First-principles data

Compound  Symmetry  Method  ρ_calc [g/cm3]  Average nearest-neighbour interatomic distance [angstrom]  a-axis lattice constant [angstrom]  c-axis length [angstrom]  Mean bond length between the Lu site and its 8 nearest neighbours [angstrom]  measured
LuAsO4  I4_1/amd, #141  PBEsol  6.858  1.798  6.975  6.249  2.309  a = 6.949, c = 6.227 Å (zircon)